Simulation summary

compound & symmetry & theory & Sb–neighbour distance averaged over the 3 closest atoms [angstrom] & As–neighbour distance averaged over the 3 closest atoms [angstrom] \\
\hline
monoclinic Cd$_4$SbAs$_3$Br$_4$ & #8 & rVV10 & 2.761 & 2.624 \\
Ba2Sr2Ag4Sb3As & Cm & HSE06 & 2.778 & 2.706 \\